[r2SCAN+rVV10] clean RuAl(110), N atom (bonded to H, and to Al and 2 Ru of the surface) of intact adsorbed NH, coverage 1.00 × 10¹⁴ cm⁻²: internuclear distance of the nitrogen-hydrogen bond = 1.02 angstrom, adsorbate–surface N–Al bond length = 1.87 angstrom, adsorbate–surface N–Ru bond length = 2.02 angstrom, height h above the top non-H atom of the adsorbate-free slab = 1.2 angstrom
[r2SCAN+rVV10] clean NiAl(110), N atom (bonded to 2 H and N) of intact adsorbed N2H4, coverage 1.08 × 10¹⁴ cm⁻²: internuclear distance of the nitrogen-hydrogen bond = 1.02 angstrom, d_N-N = 1.47 angstrom, height h above the top non-H atom of the adsorbate-free slab = 3.0 angstrom
[r2SCAN+rVV10] clean, distorted cubic TaN(100) surface, surface N atom (bonded to H and 4 Ta; 0.3 Å above the adsorbate-free surface's top heavy atom) beside reacted HCOOH (split into CHO2 (on Ta) and H (on N)), coverage 0.65 × 10¹⁴ cm⁻² (remark: the thin slab distorts; the surface is metastable, as it has a lower form; other products may be lower): internuclear distance of the nitrogen-hydrogen bond = 1.03 angstrom, min. N-Ta bond distance = 2.25 angstrom, distance from N to its farthest bonded Ta neighbor = 2.30 angstrom
[r2SCAN+rVV10] AlN(10-10), with one NH2 on each top Al and one H on each top N, surface N atom (bonded to 2 H and Al, and to Hf of the adsorbate; donating 2 H bonds to N; level with the adsorbate-free surface's top heavy atom) beside the adsorbed product of the step N-H* + N-Hf(NH2)3* → (N)2Hf(NH2)2* + NH3 (earlier: HfCl4 binds at N-H and loses Cl as HCl, then NH3 replaces the grafted group's Cl with NH2, releasing HCl (three times)), coverage 1.08 per nm² (remark: the product may have lower forms): internuclear distance of the nitrogen-hydrogen bond = 1.02 angstrom, internuclear distance of the nitrogen-aluminum bond = 1.88 angstrom, nitrogen–hafnium bond distance to the adsorbate = 2.35 angstrom, min. donated HB length (H···N) = 2.19 angstrom